## initially bare Mo(100), then modified (added F: 1.3 per nm²), recoil ejection of MoF from the surface, kick along the outward normal to the group MoF as a whole with ligands that it shared with its neighbours, which has 9 Mo-Mo and 1 F-Mo bonds to the surface and whose Mo lies 1.69 Å below the highest atom, 0.79 nm² cell at 0 K, one trajectory after a recoil of 7.926 eV
r²SCAN molecular dynamics results
potential energy change ΔV at 167.04 fs along the trajectory: 6.48 eV
potential energy change ΔV at 219.34 fs along the trajectory: 6.85 eV

## 4H-SiC (space group P63mc), Cl on C's site next to Ti on Si's site, 4H polytype, charge 0, spin 1/2, on the quasi-cubic site of C and the quasi-cubic site of Si, about Cs symmetry, nucleus: Ti with 4 C at 1.96 to 2.39 Å, 1 Cl at 2.41 Å and 1 Si at 2.64 Å, part of the defect and with the most spin
r²SCAN on HSE06 geometries results
remark: not checked against measurements; the ground state is unsure
quadrupole coupling constant eQV_zz/h for titanium-47: 52.2 MHz

## bare m-ZrO₂(001) surface, ordered monolayer of the sulfonic acid C8H18O3S (R-SO3H → RSO3* + H*, R = octyl, H* on a surface anion), 3.73 molecules/nm², 1 per cell
rev-vdW-DF2 results
remark: this kind of calculation missed its lab check; such tilts were far too large
angle between the chain axis and the surface normal: 48 °

## quartz (SiO₂) (space group P3₂21), Fᵢ, N↑ − N↓ equivalent to 1 μB at q = 0 and 0 μB at q = -1
HSE results
remark: such values missed their lab check
lattice relaxation energy in charge state 0, starting from the relaxed structure of charge state -1: 1.28 eV
mean number of phonons emitted (Huang–Rhys factor) on relaxing in charge state 0 from the charge -1 geometry: 41
effective mode energy in charge state 0, one-dimensional 0/-1 configuration coordinate: 25 meV
lattice relaxation energy in charge state -1, starting from the relaxed structure of charge state 0: 2.02 eV
mean number of phonons emitted (Huang–Rhys factor) on relaxing in charge state -1 from the charge 0 geometry: 55
effective mode energy in charge state -1, one-dimensional 0/-1 configuration coordinate: 33 meV

## Pt(111) surface, no adsorbates or surface termination groups, reaction CoCp(CO)2 → Co(C5H5)(CO)* + CO* (dissociative adsorption), 1.07 nm² surface cell
r²SCAN+rVV10 results
remark: this method missed its lab check on barriers; a structure isn't fully relaxed
reverse activation energy: 0.55 eV

## atomic H on Si-terminated tetragonal WSi₂(112) with 9.6 H per nm² preadsorbed, surface cell area 1.24 nm²
rev-vdW-DF2 results
remark: the layer rearranges into a higher form than its reference, and a lower one may exist
net adsorbate charge (Bader partitioning of the electron density): -0.30 e
change in surface work function after adsorption: -0.13 eV
highest harmonic vibrational frequency of the adsorbate: 1831 cm-1

## amorphous Ga2O3, O atom (bonded to 4 Ga; 2.48 Å from the defect) at an O vacancy (charge 0; the missing O was bonded to 3 Ga; nearest metals Ga at 1.6 Å, Ga at 1.7 Å, Ga at 1.8 Å, Ga at 3.2 Å and Ga at 3.4 Å)
HSE06 on r²SCAN geometries results
remark: such values missed their lab check; a learned potential made the glass
¹⁷O NMR quadrupolar coupling parameter C_Q: -1.87 MHz

## HfZrO₄ (space group Pc), (F_O–La_Hf) defect complex, polar orthorhombic phase, Hf and Zr in alternate (001) planes, charge -1, spin 1/2, on the O site with 1 Hf and 2 Zr at a mean 2.11 Å, about C1 symmetry, nucleus: La with 7 O at 2.21 to 2.82 Å and 1 F at 2.44 Å, part of the defect, 3.83 Å from the atom with the most spin
DD-PBE0 on HSE06 geometries results
remark: hardly checked against measurements for such a metal; the isotropic part lacks core polarization
isotropic HFCC for lanthanum-139: -0.27 MHz
b(¹³⁹La) (A∥ = a_iso + 2b): 0.44 MHz

## a bilayer of H-MoSTe (S-Mo-Te from the bottom) on H-MoSTe (Te-Mo-S from the bottom) in AbA BcB stacking, sites lettered from the bottom, anions in capitals
HSE06-D3(BJ) on r²SCAN+rVV10 geometries results
remark: not checked against measurements
Δφ (electrostatic potential in vacuum, above minus below): -74.9 mV

## β-Si₃N₄ (space group P6₃/m), (V_Si–Hᵢ) defect complex, N↑ − N↓ equivalent to 1 μB at q = -2 and 0 μB at q = -3
HSE results
remark: one charge is never the lowest (negative U); such barriers missed their lab check, and real ones can be far lower
classical electron capture barrier at charge -2 from the configuration coordinate diagram: 1.77 eV
Marcus electron-capture barrier, q = -2: 2.34 eV
Marcus barrier for hole capture in charge state -3: 0.76 eV

## MoN (space group Pnma), Arᵢ, kick-out configuration with Ar on the N site, P_Ar = 1 bar, in the absence of compound formation
PBEsol on rescaled r²SCAN geometries results
remark: not checked against measurements; the defect's cell may have distorted, which slightly raises its energy; the small cell strains the interstitial, raising its energy
log10 of the argon solubility (atoms per host atom) at 100 °C: -177.8
log10 of the argon solubility (atoms per host atom) at 400 °C: -101.7
log10 of the argon solubility (atoms per host atom) at 800 °C: -66.4

## bare (0001)-oriented Ru, band of the skeletal bend at C bonded to two C and N (mixed with the skeletal bend at CH bonded to two C and Ru; the 3rd highest in wavenumber of 3 such; one mode per cell) at the reacting site after the step aniline → NHPh* + H* (aniline dissociates at a bond to H), cell area 1.0 nm²
GGA-PBEsol results
remark: not checked against measurements; the product may have lower forms
absolute IR intensity A per cell (E-field perpendicular to the surface): 0.4 km/mol